HSE06 run on AgAl (P2₁/m), neutral point defect Oᵢ, 32-site supercell, μ_Ag at the Ag-rich limit (remark: doubtful: it includes the strain energy of another functional's geometry) finished: formation energy = -2.80 eV
vdW-DF-cx run on Y₃CoAl₃Si₂ (P31m), neutral point defect V_Si, 27-atom host supercell, chemical potentials taken from the elemental phases (remark: doubtful: it includes the strain energy of another functional's geometry) finished: formation energy = 2.55 eV